LuNiGe3 (Cmmm), r2SCAN structure, axes c < a < b by PBEsol -> Sharvin conductance per unit area through the (111) plane 0.430 ×10¹⁵ S/m²
orthorhombic La2Ni2In (Pbam), after r2SCAN structural relaxation, unit cell with c < a < b by r²SCAN + spin-orbit coupling -> Sharvin conductance per unit area through the (001) plane 0.426 ×10¹⁵ S/m², Sharvin conductance per unit area through the (100) plane 0.248 ×10¹⁵ S/m², Sharvin conductance per unit area through the (010) plane 0.293 ×10¹⁵ S/m², Sharvin conductance per unit area through the (110) plane 0.265 ×10¹⁵ S/m², Sharvin conductance per unit area through the (101) plane 0.398 ×10¹⁵ S/m², Sharvin conductance per unit area through the (011) plane 0.424 ×10¹⁵ S/m²
hexagonal Hf5Sn4 (P6_3/mcm), r2SCAN-relaxed structure by PBEsol -> Sharvin conductance per unit area through the (0001) plane 0.434 ×10¹⁵ S/m², Sharvin conductance per unit area through the (10-10) plane 0.243 ×10¹⁵ S/m², Sharvin conductance per unit area through the (11-20) plane 0.247 ×10¹⁵ S/m², Sharvin conductance per unit area through the (10-11) plane 0.383 ×10¹⁵ S/m²
tetragonal SrSnP (P4/nmm), r2SCAN-relaxed structure by r2SCAN (remark: without dispersion, so weakly bound layers or chains may lie too far apart) -> Sharvin conductance per unit area through the (001) plane 0.143 ×10¹⁵ S/m², Sharvin conductance per unit area through the (100) plane 0.351 ×10¹⁵ S/m², Sharvin conductance per unit area through the (110) plane 0.328 ×10¹⁵ S/m², Sharvin conductance per unit area through the (101) plane 0.321 ×10¹⁵ S/m², Sharvin conductance per unit area through the (111) plane 0.315 ×10¹⁵ S/m²
cubic Pd3Ga7 (Im-3m), r2SCAN-relaxed structure by r2SCAN -> Sharvin conductance per unit area through the (001) plane 0.449 ×10¹⁵ S/m², Sharvin conductance per unit area through the (110) plane 0.414 ×10¹⁵ S/m², Sharvin conductance per unit area through the (111) plane 0.425 ×10¹⁵ S/m²
orthorhombic La3Os (Pnma), after r2SCAN structural relaxation, unit cell with c < a < b by PBEsol -> Sharvin conductance per unit area through the (111) plane 0.248 ×10¹⁵ S/m²
D03 Cu3Al, r2SCAN-relaxed structure by PBEsol (remark: the lattice has imaginary phonons at 295 K in one or more functionals) -> Sharvin conductance per unit area through the (001) plane 1.04 ×10¹⁵ S/m², Sharvin conductance per unit area through the (110) plane 1.03 ×10¹⁵ S/m², Sharvin conductance per unit area through the (111) plane 1.09 ×10¹⁵ S/m²
hexagonal YPdZn (P-62m), r2SCAN-relaxed structure by r2SCAN -> Sharvin conductance per unit area through the (0001) plane 0.655 ×10¹⁵ S/m², Sharvin conductance per unit area through the (10-10) plane 0.402 ×10¹⁵ S/m², Sharvin conductance per unit area through the (11-20) plane 0.395 ×10¹⁵ S/m², Sharvin conductance per unit area through the (10-11) plane 0.636 ×10¹⁵ S/m²